DFT results

According to ωB97X-D3(BJ), gaseous SiCl3(iPr-amd)⁻ (doublet, anion of: trichloro(N,N'-diisopropylacetamidinato)silane) has a shortest Si–Cl bond length (central atom to ligand) of 2.123 Å, a maximum centre-to-ligand Si–Cl distance of 2.175 Å, a distance from the silicon centre to a ligand nitrogen atom of 1.780 Å, a minimum Cl-Si-Cl angle of 89 °, a largest Cl–Si–Cl bond angle of 100 ° and a smallest Cl–Si–N bond angle of 93 °.